| Compound | Space group | System | Method | Calculated E_gap [eV] |
|---|---|---|---|---|
| Sr3HfTiO7 | I4mm | +2.4% biaxial strain in the (001) plane, other dimensions held | PBE0 | 3.97 |